{"formula": "Ta2Au3", "sg": "P4/nmm", "xc": "LDA", "DOS near EF (about ±0.2 eV) [states/eV per atom]": 0.714}
{"formula": "MgHfAg₄", "sg": "No. 65", "case": "at 3 GPa", "xc": "PBEsol", "DOS near EF (about ±0.2 eV) [states/eV per atom]": 0.395}
{"formula": "Nb2Cu", "sg": "P21/m", "xc": "r2SCAN", "DOS near EF (about ±0.2 eV) [states/eV per atom]": 0.785}
{"formula": "SrCdSi", "sg": "No. 194", "xc": "r2SCAN", "DOS near EF (about ±0.2 eV) [states/eV per atom]": 0.176}
{"formula": "CGe₂Si₅", "sg": "No. 156", "case": "+0.75% shear strain between [11-20] and [1-100]", "xc": "r2SCAN", "DOS near EF (about ±0.2 eV) [states/eV per atom]": 0.057, "E_strained − E_unstrained [meV per atom]": 0.214, "τ_shear [GPa]": 0.486}
{"formula": "PtIrNi₂Si₂", "sg": "No. 156", "xc": "SCAN", "DOS near EF (about ±0.2 eV) [states/eV per atom]": 0.328}
{"formula": "Hf₂NbC₃", "sg": "No. 164", "case": "-0.8% uniaxial strain along [0001]", "xc": "MS-B86bl", "DOS near EF (about ±0.2 eV) [states/eV per atom]": 0.252, "E_strained − E_unstrained [meV per atom]": 1.103, "uniaxial stress (tension positive) [GPa]": -3.711}
{"formula": "Sc₂PBi", "sg": "No. 194", "xc": "vdW-DF3-opt1", "DOS near EF (about ±0.2 eV) [states/eV per atom]": 0.622}
{"formula": "Zr2Cu2Ag2InAl", "sg": "P-4m2", "xc": "PBEsol", "DOS near EF (about ±0.2 eV) [states/eV per atom]": 0.353, "GH [GPa]": 37.76, "VRH Young's modulus [GPa]": 103.3, "elastic tensor component C11 [GPa]": 198.0, "elastic tensor component C12 [GPa]": 71.14, "elastic tensor component C13 [GPa]": 119.9}
{"formula": "HfTi₂VN₄", "sg": "No. 156", "xc": "mBEEF", "DOS near EF (about ±0.2 eV) [states/eV per atom]": 0.485}
{"formula": "V₂Al₃", "sg": "No. 12", "case": "+1% uniaxial strain along [001]", "xc": "PBEsol", "DOS near EF (about ±0.2 eV) [states/eV per atom]": 0.413, "E_strained − E_unstrained [meV per atom]": 0.730, "uniaxial stress (tension positive) [GPa]": 1.671}
{"formula": "RuCu₃", "sg": "No. 187", "xc": "HISS+SOC", "DOS near EF (about ±0.2 eV) [states/eV per atom]": 0.463}
{"formula": "ordered Ge₀.₅Si₃.₅C", "sg": "No. 160", "case": "at 6 GPa", "xc": "PBEsol+D3(BJ)", "DOS near EF (about ±0.2 eV) [states/eV per atom]": 0.114}
{"formula": "BaPt₂Al₂", "sg": "No. 139", "case": "on the lattice of BaPt2Zn2", "xc": "optPBE-vdW", "DOS near EF (about ±0.2 eV) [states/eV per atom]": 0.528}
{"formula": "HfWSe₂Te₂", "sg": "No. 156", "xc": "rVV10", "DOS near EF (about ±0.2 eV) [states/eV per atom]": 0.344, "GH [GPa]": 13.79, "VRH Young's modulus [GPa]": 36.75, "elastic tensor component C11 [GPa]": 73.01, "elastic tensor component C12 [GPa]": 41.50, "elastic tensor component C13 [GPa]": 16.82}
{"formula": "La₄P₃Se", "sg": "No. 139", "xc": "LAK", "DOS near EF (about ±0.2 eV) [states/eV per atom]": 0.258}